Q: What does r2SCAN+rVV10 give for Ni<sub>2</sub>As<sub>2</sub>O<sub>7</sub> (P-3)?
A: The net magnetization is 0.00 Bohr magnetons per atom.

Task: estimate the DFT-PBEsol result for LuCuSeS (P3m1).
Answer: hydrogenic donor binding energy 63.3 meV, orbit radius of a donor electron in the hydrogenic model 6.8 Å and ε<sub>static</sub> (point-charge screening) 16.4

Task: estimate the DFT-r2SCAN result for Sn<sub>5</sub>O<sub>6</sub> (P2<sub>1</sub>/c).
Answer: cell volume per atom 18.0 Å³/atom

Q: What does DFT-HSE06 give for Cs<sub>3</sub>LuH<sub>6</sub> (P-1)?
A: The calculated band gap is 3.89 eV.

Task: estimate the r2SCAN+rVV10 result for Nb<sub>3</sub>Se<sub>8</sub>Cl<sub>4</sub> (P-1).
Answer: weighted surface energy of the Wulff shape 0.20 J m-2, Wulff area fraction of the main facet family 39 %, flatness of the Wulff construction 1.51, elongation of the crystal's equilibrium form 1.61, ECS sphericity 0.83 and ΔE<sub>f</sub> (5 nm particle) -0.930 eV per atom

Task: estimate the DFT (LDA) result for Ta<sub>2</sub>VSi<sub>2</sub> (P4/mbm).
Answer: density 10.86 g/cc, decomposition energy (negative if stable) 82 meV atom⁻¹ and D(E<sub>F</sub>) 0.72 per eV per atom

Task: estimate the DFT-r2SCAN result for CrAlSi (Fdd2).
Answer: largest atomic magnetic moment 1.14 μ_B, volume magnetization μ<sub>0M</sub> 0.31 T, absolute spin polarisation at the Fermi level 100 % and E(lowest non-FM order) − E(FM) 33 meV per magnetic atom

Q: What does DFT-HSE06 give for Gd<sub>3</sub>SiO<sub>5</sub>N (Cmc2<sub>1</sub>)?
A: The calculated band gap is 4.60 eV.